Task: estimate the PET-OMAD-S (machine-learned potential) result for TaNbC [P3m1, no. 156] (+2.4% uniaxial strain along [1-100]).
Answer: volume 13.9 Å³/atom

Q: What does MACE-MPA-0 (machine-learned potential) give for Ba2LaCu2BiO7 [Pmm2, no. 25] (remark: without LO-TO splitting)?
A: The highest zone-center phonon is 518 cm-1.

Q: What does SevenNet-l3i5 (machine-learned potential) give for BiRuO3 [R3c] (+6.75% shear strain between [0001] and [1-100])?
A: The energy relative to the unstrained cell is 9.978 meV/atom and the shear stress is 3.653 GPa.

Q: What does DFT-PBEsol give for MnFeNi [I4mm, no. 107] (remark: doubtful)?
A: The volume is 10.4 Å³/atom.

Task: estimate the DFT (LDA) result for Ti2Se3Te [P3m1, no. 156] (-1% biaxial strain in the (0001) plane).
Answer: density of states at the Fermi level 0.462 states/eV per atom, energy relative to the unstrained cell 1.737 meV/atom and mean in-plane stress, positive in tension -1.168 GPa

Q: What does DFT (r2SCAN) give for Ga4Al3As6Sb [I-4m2, no. 119] (remark: doubtful: it includes the strain energy of another functional's geometry)?
A: The formation energy is -0.46 eV/atom.

Task: estimate the DFT (r2SCAN) result for V2AlGaO6 [R3] (remark: doubtful: it includes the strain energy of another functional's geometry).
Answer: formation energy -2.66 eV/atom

Task: estimate the DFT-PBE result for a sheet of PtPdSe2S2 (+0.8% biaxial strain in its plane).
Answer: electron effective mass 0.71 m_e

Q: What does DFT-PBE give for PtAgCu2 [R-3m, no. 166] (+1.6% uniaxial strain along [0001], other dimensions held)?
A: The density of states within about 0.2 eV of the Fermi level is 0.374 states/eV per atom and the uniaxial stress, positive in tension is 3.470 GPa.

Task: estimate the DFT-PBEsol result for HfZrO4 [P21/m] (+2% biaxial strain in the (001) plane).
Answer: lattice constant a 5.256 Å, lattice constant b 3.642 Å, lattice constant c 7.029 Å, density 8.237 g/cm³, mean distance to the nearest neighbour 2.054 Å and shortest distance from Hf to its first shell of neighbours 2.038 Å

Q: What does PET-OMat-S (machine-learned potential) give for Sr2AgO4 [I4/mmm, no. 139] (+1.5% uniaxial strain along [100])?
A: The volume is 15.1 Å³/atom.

Q: What does DFT (r2SCAN) give for Ru5Rh [C2/m, no. 12] (+2.4% biaxial strain in the (001) plane, other dimensions held)?
A: The mean distance to the nearest neighbour is 2.678 Å, the shortest distance from Rh to its first shell of neighbours is 2.703 Å and the longest distance from Rh to its first shell of neighbours is 2.790 Å.